DFT results

Task: estimate the HSE06 hybrid DFT result for a (100)-oriented surface of Fe₄ZrSi₂ (No. 136) (10.3 Å film).
Answer: net moment 1.49 μB/atom